DFT results

With r2SCAN on r2SCAN+rVV10 geometries, we obtain for a surface Hf atom (bonded to 6 O, and to F of the adsorbate; 1.1 Å below the adsorbate-free surface's top heavy atom) beside intact adsorbed CHF3 on bare ($\bar{1}$11) surface of monoclinic HfO$_{2}$ (areal coverage of 0.76 per square nanometer) a ground-state q$_{Bader}$(Hf) of 2.64 e and a Hf Bader charge (core-hole state, incl. hole charge) of 2.78 e.